Crystal; Case; Theory; Result
gaseous Hf(NHMe)4; name: tetrakis(methylamido)hafnium; ωB97M-V without VV10//ωB97X-D3(BJ); dipole moment 0.45 D
gaseous Si(OSiH3)3(cyclo[CHCHCHCHCH]); -; ωB97X-D3(BJ); dipole moment 0.71 D
an isolated pair of neutral Br and Ag atoms; lowest electronic state found, positive if the Ag end is positive; scalar-relativistic r2SCAN; dipole moment (2.2 Å apart) 4.55 D
gaseous SnCl2(NMe2); name: dichloro(dimethylamido)tin; ωB97M-V without VV10//ωB97X-D3(BJ); dipole moment 6.30 D